Computed values

At the r2SCAN+rVV10 level, orthorhombic ThTaN₃ (Pnma) shows an average electron effective mass of 0.38 m₀.

According to r2SCAN, cubic WTcSb (F4̄3m) has a density ρ of 11.68 g/cm3, an E_coh per atom of 5.43 eV per atom and a total DOS at the Fermi energy of 0.116 per eV per atom.

At the HSE06 level, monoclinic SrCa₂PN (Cc) shows a calculated direct gap E_g^dir of 1.91 eV.

According to PBEsol, Sc2Sn7 (I-4m2) has a formation enthalpy of -0.3 eV per atom.